First-principles data

1. c-In<sub>2</sub>O<sub>3</sub>, In-site vanadium, charge +1, spin 1/2, on the In site with 6 O at a mean 2.19 Å, about C2 symmetry, nucleus: In with 6 O at 2.13 to 2.26 Å, 3.35 Å from the atom with the most spin, mean of 2 alike: DD-PBE0 on HSE06 geometries (remark: the isotropic part lacks core polarization) Fermi contact hyperfine parameter a of ¹¹⁵In 104 MHz, axial hyperfine parameter b for indium-115 (with A∥ = a + 2b) 2.80 MHz